Simulation summary

- TaSn2S4Se2 in C2/m, neutral S vacancy (next to 1 Sn and 2 Ta), 27-atom cell, from the pure elements: vdW-DF (remark: doubtful: it includes the strain energy of another functional's geometry) defect formation energy 1.9 eV
- La₂LiO₆Ru in C2/m, monoclinic, Mn_{Ru}, 1 in 4: DFT (r2SCAN) (remark: not the ground state) net spin magnetic moment per cell 11 Bohr magnetons, highest spin moment of any atom 2.592 Bohr magnetons